According to r2SCAN meta-GGA, Y₂RuPt₃Al₄ (space group P4̄m2) has a unscreened plasma energy of free electrons of 4.22 eV, a least unscreened plasma energy over polarisations of 3.47 eV, a lowest plasmon of 16.91 eV, a plasmonic quality −ε1/ε2 at 633 nm of 0.18, a sunlight absorbed by an opaque piece of 40 % and a daylight through a 10 nm film of 27 %.